First-principles data

Compound & Method & Remark & Bond dissociation energy D_0 [eV] \\
\hline
gas-phase dissociation Sb(OMe)2 → Sb(OMe) + OCH3 & PBE0-D3(BJ)//ωB97X-D3(BJ) & not checked against measurements & 2.70 \\
O atom loss from gaseous POI2 to form PI2 & ωB97M-V//ωB97X-D3(BJ) & not checked against measurements & 4.85 \\
the gas-phase dissociation WSCl2 → WCl2 + S & B2GP-PLYP-D3(BJ)//ωB97X-D3(BJ) & not checked against measurements; a ground state's spin is unsure & 5.77 \\
the gas-phase dissociation Si(OMe)(OEt) → Si(OMe) + OEt & CCSD(T)//ωB97X-D3(BJ) & not checked against measurements; a structure keeps a stray imaginary mode & 4.82 \\